Simulation summary

δ1-lithium zinc phosphate(100) surface, LiZnO₂ termination above O by r²SCAN -> occupied surface-state energy relative to the VBM 0.37 eV, tensile surface stress τ averaged over in-plane directions -0.3 N/m
phenakite-type dilithium molybdate(11-20) surface, O termination above 2 O by r²SCAN -> occupied surface-state energy relative to the VBM 0.57 eV, tensile surface stress τ averaged over in-plane directions -0.6 N/m
PbIn₂S₄(100) surface in Pnma, No. 62, S termination above In by r²SCAN -> occupied surface-state energy relative to the VBM 0.26 eV, tensile surface stress τ averaged over in-plane directions 0.2 N/m
Gd₄GeO₈(010) surface in Pnma, No. 62, a half-occupied layer of O termination above a half-occupied layer of Gd, a half-occupied layer of Gd, a half-occupied layer of O and O by r²SCAN -> occupied surface-state energy relative to the VBM 0.45 eV, energy separation of unfilled surface states below the conduction-band bottom 0.56 eV, tensile surface stress τ averaged over in-plane directions 0.8 N/m